Simulation summary

PET-MAD-S 1.6 (machine-learned potential) predicts that orthorhombic CaLaInSn (space group Amm2) has a bulk modulus of 46 GPa.
PET-OMat-S (machine-learned potential) gives Be3HgZn3S7 (space group R3m) a bulk modulus of 72 GPa.
MACE-MPA-0 (machine-learned potential) predicts that monoclinic Pt<sub>4</sub>CoRuCu<sub>8</sub> (space group P2/m) has a volume of 13 Å³ per atom.
HSE06 predicts that tetragonal MoRu<sub>8</sub> (space group I4/mmm) has a formation energy of 0.1 eV per atom.
MACE-MPA-0 (machine-learned potential) gives orthorhombic Ta<sub>5</sub>Ru (space group Cmmm) a volume of 17 Å³ per atom.
PBEsol predicts that monoclinic Ti<sub>6</sub>C<sub>5</sub>S (space group C2/m) has a formation energy of -1.0 eV per atom.
MACE-MPA-0 (machine-learned potential) gives rhombohedral SmMgPO (space group R-3m) a shear modulus (Hill average) of 52.43 GPa, a Young's modulus (Hill average) of 133.1 GPa, an elastic constant C11 of 148.3 GPa, an elastic constant C12 of 66.22 GPa, an elastic constant C13 of 61.07 GPa and an elastic constant C33 of 195.0 GPa.
HSE06 gives MnFe4Co2Pd (space group I4/mmm) a volume of 13 Å³ per atom.